First-principles data

We ran DFT (PBEsol) on monoclinic Pd2AsSe (0 0 1) (P2_1/c) (t_film = 14.2 Å) and found that its WF is 4.9 eV.

We ran DFT-LDA on substitutional Sn on the Ge site (site 3 of 6) in trigonal Ge6SSeTe4 (P3m1) (with 4.17% tin) and found that its theoretical largest energy gap near the Fermi level is 0.310 eV and its theoretical HOMO-LUMO gap is 0.310 eV.

We ran r²SCAN+SOC on tetragonal SrScSn (1 0 0) (P4/nmm) (t_film = 4.8 Å) (remark: doubtful: it includes the strain energy of another functional's geometry) and found that its surface energy σ is 0.8 J/m^2.

We ran MACE-MPA-0 (machine-learned potential) on orthorhombic Rb4Al5In (Imm2) and found that its V/N is 33 Å³/atom.

When monoclinic LiBeN (0 0 1) (P2_1/c) (t_film = 7.1 Å) is calculated with DFT (r2SCAN), the ionisation energy is 4.9 eV.

When a neutral Sr-on-Pt antisite (4-fold site) in monoclinic Sr2Pt4Si3 (C2) (simulation box of 36 atoms) is calculated with DFT (r2SCAN), the avg. 1NN radial relaxation around the defect (+ outward, − inward) is 0.309 angstrom.

We ran SevenNet-l3i5 (machine-learned potential) on monoclinic Sb4As2Se2S (C2/m) (remark: doubtful: it relaxed to a cell whose proportions differ from the given one's by over 8%) and found that its V/N is 29 Å³/atom.

When trigonal SrNi2F6 (11-20) (P-31m) (t_film = 7.8 Å) is calculated with DFT (PBEsol), the largest local magnetic moment (spin contribution) is 1.672 μB.